{"compound": "Ta0.8Hf0.2O2.4 on GaN", "method": "r2SCAN", "remark": "a learned potential made the glass", "insulator density [g/cm³]": 7.209, "insulator's optical permittivity": 3.856}
{"compound": "Al0.6P0.4O1.16N0.5 on GaN", "method": "r2SCAN", "remark": "a learned potential made the glass", "insulator density [g/cm³]": 2.573, "insulator's optical permittivity": 2.698}